Simulation summary

formula	space group	method	result
BaFe2O3(OH)2·9H2O	P-1	r²SCAN+rVV10	shear modulus 11 GPa; Young's modulus 29 GPa
In2GeTe4	I-4	r²SCAN+rVV10	volume 36.1 Å³/atom